Calculations on YW4Cu3O12 (space group Im-3) with r2SCAN yield a density of states N(E) averaged over approximately E_F ± 0.4 eV of 0.441 states/eV per atom, a Voigt–Reuss–Hill shear modulus of 50.78 GPa, an isotropic Young's modulus in the Voigt–Reuss–Hill (VRH) scheme of 141.6 GPa, a c11 of 422.3 GPa, a c12 of 121.8 GPa and a c44 of 19.43 GPa.

Calculations on Ir2AgPt3Ni2Al8 (space group Amm2) with PBEsol yield a density of states N(E) averaged over approximately E_F ± 0.4 eV of 0.338 states/eV per atom.

With r2SCAN, we obtain for orthorhombic Ni2Y7TeSe (space group Imm2) (+1% uniaxial strain along [001], other dimensions held) (remark: doubtful: the average over energy may be far from the value at the Fermi level itself, and can even change the other way) a density of states N(E) averaged over approximately E_F ± 0.4 eV of 0.833 states/eV per atom.

Calculations on rhombohedral W2V6Ti3Ta (space group R-3m) (R-3m order with 50% unlike pairs) with N12 yield a density of states N(E) averaged over approximately E_F ± 0.4 eV of 1.562 states/eV per atom.

Calculations on tetragonal Mo5W2Ta (space group I4/mmm) with TPSS yield a density of states N(E) averaged over approximately E_F ± 0.4 eV of 0.490 states/eV per atom.

With PBEsol, we obtain for monoclinic Co8BC3 (space group C2/m) (spins alternating (010) planes) a density of states N(E) averaged over approximately E_F ± 0.4 eV of 1.093 states/eV per atom, an electron spin polarization in an energy window around E_F of -7.31 %, a maximum site-projected spin moment of 0.092 μB and a relative energy (reference: run with ferromagnetic initial moments) of 0.00 meV per Co atom.

With HSE06, we obtain for orthorhombic Ta5Zr3N8 (space group Amm2) (on the lattice of Ta5Nb3N8) a density of states N(E) averaged over approximately E_F ± 0.4 eV of 0.255 states/eV per atom.

With r2SCAN, we obtain for monoclinic MnCuBaTe3 (space group P2_1/m) (on the lattice of BaCuMnSe3) a density of states N(E) averaged over approximately E_F ± 0.4 eV of 0.367 states/eV per atom and an electron spin polarization in an energy window around E_F of 57.45 %.

Calculations on Ca3La6BC2Sn3 (space group C2/m) with optB88-vdW yield a density of states N(E) averaged over approximately E_F ± 0.4 eV of 0.488 states/eV per atom.

Calculations on CrAl12 (space group Im-3) with PBEsol yield a density of states N(E) averaged over approximately E_F ± 0.4 eV of 0.401 states/eV per atom, a Voigt–Reuss–Hill shear modulus of 59.70 GPa, an isotropic Young's modulus in the Voigt–Reuss–Hill (VRH) scheme of 147.9 GPa, a c11 of 174.5 GPa, a c12 of 54.31 GPa and a c44 of 59.44 GPa.

Calculations on cubic Zn7CaO12 (space group Im-3) (+3% biaxial strain in the (001) plane) with vdW-DF yield a density of states N(E) averaged over approximately E_F ± 0.4 eV of 0.920 states/eV per atom.

With r2SCAN, we obtain for tetragonal AuPt6Cr (space group P4/mmm) (no spin) a density of states N(E) averaged over approximately E_F ± 0.4 eV of 1.190 states/eV per atom and a ΔE vs. ferromagnetic start of 1027 meV per Cr atom.

Calculations on tetragonal BiLa4S7 (space group P-4m2) (at 4 GPa) with PBEsol yield a density of states N(E) averaged over approximately E_F ± 0.4 eV of 0.211 states/eV per atom.

Calculations on trigonal CGe14Si (space group P3m1) with HSE06 yield a density of states N(E) averaged over approximately E_F ± 0.4 eV of 0.040 states/eV per atom.

Calculations on monoclinic SnInCd2 (space group P2_1/m) with r2SCAN yield a density of states N(E) averaged over approximately E_F ± 0.4 eV of 0.425 states/eV per atom.

With HSE06, we obtain for monoclinic Sn2Au5Cu5 (space group P2) a density of states N(E) averaged over approximately E_F ± 0.4 eV of 0.233 states/eV per atom.